Computed values

amorphous InGaZnO4 generated with a cooling rate of 3 K/ps, Ga atom (neighbours O at 1.81, 1.84, 1.85 and 1.91 Å; nearest metal In at 3.10 Å; 2.43 Å from the defect) at interstitial H (charge +1; as a hydroxyl; nearest metals Ga at 2.4 Å, Zn at 2.5 Å, In at 2.9 Å, Zn at 3.0 Å and Ga at 3.3 Å) | LAK on r²SCAN geometries (remark: such values missed their lab check; a learned potential made the glass; the sign means little, as η is near 1) | C_Q (e²qQ/h) of ⁷¹Ga: -16.2 MHz | EFG tensor asymmetry: 0.93
amorphous In-Ga-Zn-O (In:Ga:Zn = 3:2:1), Ga atom (bonded to 4 O; 3.48 Å from the defect) at an O vacancy holding one H (charge -1; as H on metal; the missing O was bonded to 1 In, 2 Ga and 1 Zn; nearest metals Ga at 1.8 Å, In at 1.9 Å, Ga at 2.3 Å, Zn at 2.3 Å and Ga at 3.5 Å) | r²SCAN (remark: such values missed their lab check; a learned potential made the glass; metals trap two of the electrons, and in HSE06 such forms are almost never as stable as charge +1) | C_Q (e²qQ/h) of ⁷¹Ga: -11.5 MHz | EFG tensor asymmetry: 0.84
amorphous In-Ga-Zn-O (In:Ga:Zn = 1:3:2), Ga atom (bonded to 4 O; 3.67 Å from the defect) at an O vacancy holding one H (charge +1; as H on metal; the missing O was bonded to 2 Ga and 2 Zn; nearest metals Zn at 1.7 Å, Ga at 1.9 Å, Ga at 2.3 Å, Zn at 2.4 Å and Ga at 3.4 Å) | r²SCAN (remark: such values missed their lab check; a learned potential made the glass) | C_Q (e²qQ/h) of ⁷¹Ga: -14.6 MHz | EFG tensor asymmetry: 0.79
amorphous Ga-Zn oxide (Ga:Zn = 1:5), Ga atom (bonded to 4 O; 2.85 Å from the defect) at an O vacancy (charge +2; the missing O was bonded to 2 Ga and 1 Zn; nearest metals Zn at 2.3 Å, Ga at 2.9 Å, Ga at 2.9 Å, Zn at 3.0 Å and Zn at 3.2 Å) | HSE06 on r²SCAN geometries (remark: such values missed their lab check; a learned potential made the glass; includes a lasting rearrangement of the glass) | C_Q (e²qQ/h) of ⁷¹Ga: -15.5 MHz
amorphous In-Ga oxide (In:Ga = 1:5), Ga atom (bonded to 5 O; 2.50 Å from the defect) at interstitial H (charge -1; as a hydroxyl; nearest metals Ga at 2.5 Å, Ga at 2.5 Å, Ga at 2.6 Å, Ga at 2.6 Å and Ga at 3.0 Å) | LAK on r²SCAN geometries (remark: such values missed their lab check; a learned potential made the glass; metals trap two of the electrons, and in HSE06 such forms are almost never as stable as charge +1) | C_Q (e²qQ/h) of ⁷¹Ga: 19.2 MHz
amorphous In-Ga-Zn-O (In:Ga:Zn = 1:2:1), Ga atom (bonded to 5 O; 2.41 Å from the defect) at interstitial H (charge -1; as a hydroxyl; nearest metals Ga at 2.4 Å, Ga at 2.4 Å, In at 2.8 Å, Ga at 2.9 Å and Ga at 3.0 Å) | r²SCAN (remark: such values missed their lab check; a learned potential made the glass; it may ionize in a larger cell; metals trap two of the electrons, and in HSE06 such forms are almost never as stable as charge +1; includes a lasting rearrangement of the glass) | C_Q (e²qQ/h) of ⁷¹Ga: 26.0 MHz | EFG tensor asymmetry: 0.76
amorphous Ga-Zn oxide (Ga:Zn = 5:1), Ga atom (bonded to 5 O; 3.51 Å from the defect) at interstitial H (charge -1; as a hydroxyl; nearest metals Zn at 2.5 Å, Ga at 2.5 Å, Ga at 2.6 Å, Ga at 2.6 Å and Ga at 2.8 Å) | LAK on r²SCAN geometries (remark: such values missed their lab check; a learned potential made the glass; metals trap two of the electrons) | C_Q (e²qQ/h) of ⁷¹Ga: 17.7 MHz
amorphous In-Ga-Zn-O (In:Ga:Zn = 2:3:1), Ga atom (bonded to 4 O at 1.85 to 1.87 Å), defect-free, melt-quenched sample 3 | r²SCAN with semicore states (remark: such values missed their lab check; a learned potential made the glass) | C_Q (e²qQ/h) of ⁷¹Ga: 28.1 MHz
amorphous Ga2O3, Ga atom (bonded to 5 O; to 4 O without the defect; 2.49 Å from the defect) at interstitial H (charge +1; as a hydroxyl; nearest metals Ga at 2.3 Å, Ga at 2.3 Å, Ga at 2.5 Å, Ga at 2.5 Å and Ga at 3.1 Å) | HSE06 on r²SCAN geometries (remark: such values missed their lab check; a learned potential made the glass) | C_Q (e²qQ/h) of ⁷¹Ga: 7.0 MHz
a-GaZnO (Ga:Zn = 2:1), Ga atom (bonded to 5 O; to 4 O without the defect; 3.40 Å from the defect) at an O vacancy (charge +2; the missing O was bonded to 2 Ga and 1 Zn; nearest metals Zn at 2.2 Å, Ga at 2.9 Å, Ga at 3.4 Å, Ga at 3.4 Å and Zn at 3.4 Å) | r²SCAN (remark: such values missed their lab check; a learned potential made the glass; includes a lasting rearrangement of the glass; the sign means little, as η is near 1) | C_Q (e²qQ/h) of ⁷¹Ga: -8.5 MHz | EFG tensor asymmetry: 0.90
a-InGaO (In:Ga = 1:2), Ga atom (bonded to 5 O at 1.90 to 2.18 Å) (the higher in coupling of 2 such), defect-free, melt-quenched sample 4 | LAK on r²SCAN geometries (remark: such values missed their lab check; a learned potential made the glass) | C_Q (e²qQ/h) of ⁷¹Ga: -11.0 MHz
amorphous In-Ga-Zn-O (In:Ga:Zn = 4:1:1), Ga atom (bonded to 5 O; 3.88 Å from the defect) at interstitial H (charge -1; as a hydroxyl; nearest metals Zn at 2.4 Å, In at 2.6 Å, In at 2.7 Å, In at 3.0 Å and In at 3.3 Å) | r²SCAN (remark: such values missed their lab check; a learned potential made the glass; metals trap two of the electrons, and in HSE06 such forms are almost never as stable as charge +1; includes a lasting rearrangement of the glass; the sign means little, as η is near 1) | C_Q (e²qQ/h) of ⁷¹Ga: 16.8 MHz | EFG tensor asymmetry: 0.95
a-InGaO (In:Ga = 2:1), Ga atom (bonded to 5 O; 2.54 Å from the defect) at interstitial H (charge -1; as a hydroxyl; nearest metals Ga at 2.5 Å, In at 2.6 Å, In at 2.7 Å, Ga at 2.8 Å and In at 3.5 Å) | r²SCAN (remark: such values missed their lab check; a learned potential made the glass; it may ionize in a larger cell; metals trap two of the electrons, and in HSE06 such forms are almost never as stable as charge +1) | C_Q (e²qQ/h) of ⁷¹Ga: -12.3 MHz | EFG tensor asymmetry: 0.19
a-GaZnO (Ga:Zn = 1:2), Ga atom (bonded to 5 O; to 4 O without the defect; 3.19 Å from the defect) at an O vacancy (charge 0; the missing O was bonded to 1 Ga and 3 Zn; nearest metals Zn at 1.4 Å, Zn at 1.8 Å, Zn at 1.8 Å, Ga at 3.2 Å and Zn at 3.2 Å) | r²SCAN (remark: such values missed their lab check; a learned potential made the glass; includes a lasting rearrangement of the glass) | C_Q (e²qQ/h) of ⁷¹Ga: 25.8 MHz | EFG tensor asymmetry: 0.75
amorphous In-Ga-Zn-O (In:Ga:Zn = 5:1:3), Ga atom (bonded to 4 O; 2.74 Å from the defect) at interstitial H (charge -1; as a hydroxyl; nearest metals Zn at 2.6 Å, Zn at 2.6 Å, In at 2.6 Å, In at 2.6 Å and Ga at 2.7 Å) | HSE06 on r²SCAN geometries (remark: such values missed their lab check; a learned potential made the glass; metals trap two of the electrons, and in HSE06 such forms are almost never as stable as charge +1; includes a lasting rearrangement of the glass) | C_Q (e²qQ/h) of ⁷¹Ga: -8.2 MHz
amorphous In-Ga-Zn-O (In:Ga:Zn = 2:1:2), Ga atom (bonded to 4 O; 3.30 Å from the defect) at interstitial H (charge +1; as a hydroxyl; nearest metals Zn at 2.5 Å, Zn at 2.6 Å, In at 2.8 Å, In at 2.8 Å and In at 3.2 Å) | r²SCAN (remark: such values missed their lab check; a learned potential made the glass; includes a lasting rearrangement of the glass) | C_Q (e²qQ/h) of ⁷¹Ga: 17.8 MHz | EFG tensor asymmetry: 0.47
a-GaZnO (Ga:Zn = 1:1), Ga atom (bonded to 4 O at 1.82 to 1.89 Å), defect-free, melt-quenched sample 5 | LAK on r²SCAN geometries (remark: such values missed their lab check; a learned potential made the glass) | C_Q (e²qQ/h) of ⁷¹Ga: 14.5 MHz
amorphous In-Ga-Zn-O (In:Ga:Zn = 1:1:2), Ga atom (bonded to 4 O; 3.67 Å from the defect) at interstitial H (charge -1; as H on metal; nearest metals Zn at 1.8 Å, Zn at 1.8 Å, Zn at 2.5 Å, Zn at 2.7 Å and In at 3.0 Å) | LAK on r²SCAN geometries (remark: such values missed their lab check; a learned potential made the glass; usually not the lowest form at this charge) | C_Q (e²qQ/h) of ⁷¹Ga: 16.1 MHz
amorphous In-Ga-Zn-O (In:Ga:Zn = 1:4:1), Ga atom (bonded to 4 O; 3.77 Å from the defect) at an O vacancy holding one H (charge -1; as H on metal; the missing O was bonded to 2 Ga and 1 Zn; nearest metals Zn at 1.6 Å, Ga at 1.7 Å, Ga at 1.9 Å, Ga at 3.2 Å and Ga at 3.2 Å) | HSE06 on r²SCAN geometries (remark: such values missed their lab check; a learned potential made the glass; metals trap two of the electrons, and in HSE06 such forms are almost never as stable as charge +1) | C_Q (e²qQ/h) of ⁷¹Ga: 19.9 MHz
amorphous In-Ga-Zn oxide (In:Ga:Zn = 1:3:6), Ga atom (bonded to 4 O; 3.54 Å from the defect) at an O vacancy holding one H (charge +1; as H on metal; the missing O was bonded to 1 Ga and 3 Zn; nearest metals Ga at 1.7 Å, Zn at 2.0 Å, Zn at 2.1 Å, Zn at 2.6 Å and Zn at 3.4 Å) | LAK on r²SCAN geometries (remark: such values missed their lab check; a learned potential made the glass) | C_Q (e²qQ/h) of ⁷¹Ga: 14.2 MHz